First-principles data

orthorhombic NiSi (Pmmn, #59), uniaxially strained by -3% along [001]
functional: MS2
DOS near EF (about ±0.2 eV): 0.252 states/eV per atom
avg. Fermi velocity vF: 6.072 10⁵ m/s
strain energy per atom: 14.02 meV per atom
uniaxial stress (+ tensile, − compressive): -14.00 GPa

orthorhombic WTaN2 (Imm2, #44)
functional: PBEsol
DOS near EF (about ±0.2 eV): 0.351 states/eV per atom
avg. Fermi velocity vF: 5.418 10⁵ m/s

orthorhombic Ni5PtFeMn (Immm, #71), [001] axis strained by +2%, remaining dimensions unchanged
functional: PBEsol
DOS near EF (about ±0.2 eV): 0.790 states/eV per atom
spin polarization ratio near the Fermi energy: -34.31 %
maximum local spin moment: 3.284 μB
strain energy per atom: 4.045 meV per atom
uniaxial stress (+ tensile, − compressive): 5.876 GPa

orthorhombic Pt3Ag3Si2 (Pmmm, #47)
functional: PBEsol
DOS near EF (about ±0.2 eV): 0.514 states/eV per atom

trigonal SnTaS2Se2 (P3m1, #156), -1.6% (0001) biaxial strain
functional: optB88-vdW
DOS near EF (about ±0.2 eV): 0.361 states/eV per atom
mean in-plane stress σ∥ (positive = tensile): -2.582 GPa

monoclinic ordered IrPtGe0.5Si1.5 (Pm, #6)
functional: PBEsol
DOS near EF (about ±0.2 eV): 0.138 states/eV per atom

orthorhombic AlNi2As (Pmn21, #31), +1.6% biaxial strain in (001), no Poisson relaxation
functional: LDA
DOS near EF (about ±0.2 eV): 0.296 states/eV per atom
strain energy per atom: 7.606 meV per atom
mean in-plane stress σ∥ (positive = tensile): 5.786 GPa

PbAl4 (R-3m)
functional: r2SCAN
DOS near EF (about ±0.2 eV): 0.399 states/eV per atom

hexagonal MoNb3N4 (P-6m2, #187)
functional: PBE
DOS near EF (about ±0.2 eV): 0.278 states/eV per atom

hexagonal ScBN2 (P-6m2, #187)
functional: r2SCAN+rVV10
remark: doubtful
DOS near EF (about ±0.2 eV): 0.220 states/eV per atom

orthorhombic Cu3Ag3Sb2 (Pmm2, #25)
functional: LAK
DOS near EF (about ±0.2 eV): 0.244 states/eV per atom

monoclinic ordered IrNiSi0.5Ge1.5 (Pm, #6)
functional: PBE
DOS near EF (about ±0.2 eV): 0.365 states/eV per atom

hexagonal TiCsBr3 (P63/mmc, #194), +3% (0001) biaxial strain
functional: PBEsol
DOS near EF (about ±0.2 eV): 0.491 states/eV per atom
spin polarization ratio near the Fermi energy: 75.40 %
strain energy per atom: 4.138 meV per atom
mean in-plane stress σ∥ (positive = tensile): 0.774 GPa

hexagonal ordered W0.5Mo0.5N (P63/mmc, #194), uniaxially strained by +1.5% along [0001]
functional: WC
DOS near EF (about ±0.2 eV): 0.376 states/eV per atom

CaF2-type CoSi2
functional: MS2
DOS near EF (about ±0.2 eV): 0.337 states/eV per atom
avg. Fermi velocity vF: 7.584 10⁵ m/s

rhombohedral NbTiCAs (R3m, #160)
functional: revPBE
DOS near EF (about ±0.2 eV): 0.369 states/eV per atom
avg. Fermi velocity vF: 2.978 10⁵ m/s

monoclinic NiPtCo2Si4 (Pm, #6), -1.5% (001) biaxial strain
functional: WC
DOS near EF (about ±0.2 eV): 0.258 states/eV per atom

monoclinic W6Ta (C2/m, #12), -3.6% biaxial strain in (001), no Poisson relaxation
functional: AM05
remark: doubtful: the k-mesh, or the interpolation on it, may be too coarse
DOS near EF (about ±0.2 eV): 0.389 states/eV per atom

B2 NiTi (Pm-3m)
functional: rSCAN
DOS near EF (about ±0.2 eV): 1.284 states/eV per atom
avg. Fermi velocity vF: 3.548 10⁵ m/s

tetragonal MoVS5 (I4mm, #107)
functional: TPSS
DOS near EF (about ±0.2 eV): 0.651 states/eV per atom

B1-MoN (Fm-3m, #225)
functional: PBEsol
DOS near EF (about ±0.2 eV): 0.801 states/eV per atom

tetragonal VTaK2S6 (P4/mmm, #123)
functional: PBEsol
remark: doubtful
DOS near EF (about ±0.2 eV): 0.551 states/eV per atom

trigonal GaAuO2 (P3m1, #156)
functional: LDA
remark: doubtful
DOS near EF (about ±0.2 eV): 0.342 states/eV per atom

fcc Pd
functional: r2SCAN
DOS near EF (about ±0.2 eV): 2.058 states/eV per atom
avg. Fermi velocity vF: 2.915 10⁵ m/s
G_VRH: 39.88 GPa
Hill Young's modulus EH: 111.7 GPa
elastic constant C11: 214.6 GPa
elastic constant C12: 171.5 GPa
expt.: shear modulus = 48.1 GPa (293 K), Young's modulus = 117 GPa (99.5% purity), C11 = 221 GPa (fcc, single crystal), C12 = 176.1 GPa (fcc)

HfNbO4 (P-4m2)
functional: revPBE
DOS near EF (about ±0.2 eV): 0.646 states/eV per atom

antiperovskite Sc3BIn (Pm-3m)
functional: PBEsol
DOS near EF (about ±0.2 eV): 0.973 states/eV per atom
G_VRH: 56.82 GPa
Hill Young's modulus EH: 138.6 GPa
elastic constant C11: 167.1 GPa
elastic constant C12: 39.88 GPa
elastic constant C44: 52.69 GPa

monoclinic KBSe2 (Cm, #8), at 5 GPa
functional: PBE+D3
DOS near EF (about ±0.2 eV): 0.350 states/eV per atom
avg. Fermi velocity vF: 3.870 10⁵ m/s

Hf3Te4 (R-3m), -0.75% biaxial strain in the (0001) plane
functional: rev-vdW-DF2
DOS near EF (about ±0.2 eV): 0.796 states/eV per atom

In (Im-3m), -1% uniaxial strain along [111]
functional: PBE
DOS near EF (about ±0.2 eV): 0.472 states/eV per atom
avg. Fermi velocity vF: 14.53 10⁵ m/s
strain energy per atom: 0.367 meV per atom
uniaxial stress (+ tensile, − compressive): -0.256 GPa

orthorhombic AlAu (Pnma, #62), with the lattice vectors of AuGa
functional: PBEsol
DOS near EF (about ±0.2 eV): 0.216 states/eV per atom

orthorhombic AgCoGe2 (Pmn21, #31), at 4.5 GPa
functional: PBEsol
DOS near EF (about ±0.2 eV): 0.379 states/eV per atom

face-centered cubic Cu
functional: PBE
DOS near EF (about ±0.2 eV): 0.307 states/eV per atom
avg. Fermi velocity vF: 10.79 10⁵ m/s